compound; space group; theory; remark; mixing energy relative to CoAl2 and NiAl2 in the Fm-3m structure [meV/atom]
CoNi3Al8; Pm-3m; HSE06; doubtful; -4.819